Calculated properties

m-HfO2, O_{i}–O_{i}, charge +1, at a 3-fold site of O, C1 symmetry, local vibrational mode: the highest of 2 by PBEsol at r2SCAN's lattice (remark: its lab check passed, but had no case like this) => harmonic vibrational frequency 917 cm-1